| Compound | Symmetry | Functional | Computed energy band gap [eV] |
|---|---|---|---|
| D024 HfPt3 | - | DFT-r2SCAN | 0.0 |
| Ta2MoN5 | Cmcm | DFT-r2SCAN | 0.0 |
| Sc3AlC2OF2 | P63mc | DFT-HSE06 | 0.8 |
| ZnZrN2 | Pna21 | DFT-r2SCAN | 3.0 |
| Bi2Cu2Se5 | P-3m1 | HSE06+D3 | 0.0 |
| KCu2Cl4F | P-1 | DFT-r2SCAN | 1.2 |
| CrOsO4 | I41md | r²SCAN+rVV10 | 0.0 |
| MgBe8C3N2 | P-3m1 | DFT-HSE06 | 2.5 |
| Cu2FeAlO5 | P1 | r²SCAN+U | 0.5 |
| KMn2Zn2P3 | R-3m | DFT-r2SCAN | 0.6 |
| Ga2ZrO3 | Pc | DFT-r2SCAN | 0.0 |
| Mg2ScN2H | R3m | DFT-r2SCAN | 2.1 |